Calculated properties

| crystal | system | functional | remark | common logarithm of the reaction rate constant over the barrier (s⁻¹) at T = 400 °C | common logarithm of the reaction rate constant over the barrier (s⁻¹) at T = 600 °C | common logarithm of the reaction rate constant over the barrier (s⁻¹) at T = 800 °C | common logarithm of the reaction rate constant over the barrier (s⁻¹) at T = 1000 °C |
|---|---|---|---|---|---|---|---|
| otherwise H-covered Si(001)-2×1 | reaction SiH2CH3* → SiH* + CH4(g) (elimination from an adsorbed fragment; the group's CH3 leaves with one of its own H atoms) at the two atoms of one dimer (Ge-SiH2CH3 and Ge-H), 2.36 nm² cell | transition-state theory on ωB97M-V//r²SCAN+rVV10 with a CCSD(T) cluster correction | not checked against measurements | -8.4 | -3.4 | -0.3 | 1.8 |